Simulation summary

[r2SCAN meta-GGA] NdHoSiO4Te (Pbcm): volume = 15.2 Å³ per atom
[r²SCAN+rVV10] Pt3SnBi2 (P63/mmc): net magnetic moment = 0.00 μB per atom
[r²SCAN+rVV10] ordered In0.75Ga0.25Te (P31m): volume = 34.4 Å³ per atom
[r2SCAN meta-GGA] Al5MgLu5SiO18 (Cm): volume = 10.9 Å³ per atom
[HSE06 hybrid DFT] Sr5O10As2 (P4212): calculated least direct gap = 3.79 eV, density = 4.31 g/cm³, energy above competing phases = 103 meV/atom
[r²SCAN+rVV10] Pb2CaS3 (C2/m): density = 6.05 g/cm³, energy above competing phases = 16 meV/atom, cohesive energy = 4.20 eV/atom
[r2SCAN meta-GGA] Al8ZnPt5Ni5Ti (I-4m2): net magnetic moment = 0.00 μB per atom
[r2SCAN meta-GGA] Al2WO6 (P-31m), (20-21) surface: surface energy = 1.67 J/m²
[HSE06 hybrid DFT] AgAu2ScGa2O6 (C2/m): calculated least direct gap = 1.98 eV
[r²SCAN+U] Ni12Zn6GdNaO32 (Cm): volume = 10.0 Å³ per atom
[r2SCAN meta-GGA] Ga3Ni2CoTi3 (P-6): largest atomic moment = 0.89 μB, magnetisation = 0.02 T, size of the spin polarisation at Fermi level = 11 %, lead of parallel spins over the best other order = 5 meV per magnetic atom
[r2SCAN meta-GGA] NiCoSi2 (Pmn21) (remark: the magnetic order is undecided): largest atomic moment = 0.17 μB, magnetisation = 0.04 T, size of the spin polarisation at Fermi level = 9 %, lead of parallel spins over the best other order = 1 meV per magnetic atom
[r²SCAN+U] NiGe2F6 (Pa-3): formation energy = -2.24 eV per atom
[r2SCAN meta-GGA] TiSc2CO2 (P63/mmc), (10-12) surface: work function = 3.15 eV
[r2SCAN meta-GGA] Al4ZnMgO8 (R-3m): shear modulus = 109 GPa, Young's modulus = 277 GPa
[r2SCAN meta-GGA] sanmartinite (WZnO4): density = 7.91 g/cm³, energy above competing phases = -54 meV/atom, cohesive energy = 5.61 eV/atom [experimental value: density = 7.87 g/cm³]
[r²SCAN+rVV10] GaIrTaLi (F-43m): density = 13.16 g/cm³, cohesive energy = 5.79 eV/atom
[r2SCAN meta-GGA] LiNa12K2 (P42/mnm): density = 0.98 g/cm³, cohesive energy = 1.05 eV/atom, states at Fermi level = 0.491 per eV per atom
[G₀W₀@r²SCAN] MoOF4 (I4): least direct gap by G0W0 from r2SCAN = 7.15 eV, excess of the least direct gap over the band gap by G0W0 from r2SCAN = 0.12 eV
[r2SCAN meta-GGA] Cd6Cs4S9 (P1): bulk modulus = 22 GPa
[r2SCAN meta-GGA] IrRuTaMg (F-43m), (210) surface: work function = 4.05 eV
[HSE06 hybrid DFT] ScMg3N3 (P63/mmc): calculated least direct gap = 3.51 eV
[HSEsol] Ga2Cu2Li4Cs4Se5S3 (C2): formation energy = -1.18 eV per atom
[r2SCAN meta-GGA] Cu2La2Ge3 (Cmcm): calculated band gap = 0.00 eV